Zn2SnO4 (P4122):Ti_Zn 6.25%, 1.5×10²¹ cm⁻³, ordered array of neutral impurities, 6 nearest-neighbor O, pure host's r2SCAN lattice, local symmetry 2, spin-orbit coupling neglected / HSE06 on r²SCAN geometries (remark: not checked against measurements) / mean position of the minority-spin Ti d resonance in the conduction band with respect to the valence band top 6.26 eV / minimum energy of the minority-spin Ti d band within the conduction band, measured from the valence-band edge 6.15 eV / maximum energy of the minority-spin Ti d level within the conduction band above the VBM 6.45 eV / electron filling of the minority-spin titanium d level within the conduction band 0.0 % / fraction on the titanium atom of the minority-spin Ti d level in the conduction band 71 %